Compound & System & Method & Remark & log10 of the first-order rate constant for reaction of the adsorbed species, in s⁻¹, at 250 °C \\
\hline
OH-terminated amorphous SiO2 (4.1 OH nm⁻²) & reaction O-H* + HfCp(NMe2)3 → O-Hf(C5H5)(NMe2)2* + HNMe2 (HfCp(NMe2)3 = (cyclopentadienyl)tris(dimethylamido)hafnium) at a full inhibitor layer of butyltrihydroxysilane (bound by Si(nBu)(OH)3 + H* → SiC4H11O2* + H2O; 2.8 per nm²), 1.45 nm² cell, gas at 10 Pa & transition-state theory on HSE06-D3(BJ)//r2SCAN+rVV10 & not checked against measurements; an unconfirmed saddle; one patch of a glass that a learned potential made; the slab has a lower form; with estimated vibrations & -3.4 \\